Task: estimate the transition-state theory on rev-vdW-DF2//r2SCAN+rVV10 result for the reaction O-ZrCl(OH)2* + H2O → O-Zr(OH)3* + HCl (co-reactant's ligand exchange; following O-H* + ZrCl4 → O-ZrCl3* + HCl and then O-ZrCl3* + H2O → O-ZrCl2(OH)* + HCl and then O-ZrCl2(OH)* + H2O → O-ZrCl(OH)2* + HCl; the grafted Zr is bonded to one O and one OH of the surface) on α-cristobalite SiO₂(101) slab with 4.9 single Si–OH groups per square nanometer of surface (1.63 nm² cell) (remark: r2SCAN+rVV10 missed its lab check on barriers; the products lie above the transition state; the saddle may be that of another motion).
Answer: log10(k/s⁻¹) from the adsorbed state at 300 °C 7.2 and log10(k/s⁻¹) from the adsorbed state at 400 °C 8.0